Computed values

We ran HSE06-D3(BJ)//r2SCAN+rVV10 on the reaction O-H* + HfCl4 → O-HfCl3* + HCl at a full inhibitor layer of 1,2,4-triazole (bound by triazole + OH* → C2H2N3* + H2O; 4.2 per nm²), less one molecule per cell, on amorphous HfO$_{2}$ surface bearing 6.7 OH groups per nm² (A = 1.19 nm² per cell) (remark: not checked against measurements; one patch of a glass that a learned potential made; other bonds change too) and found that its overall reaction energy, separated reactants to separated products is -0.68 eV.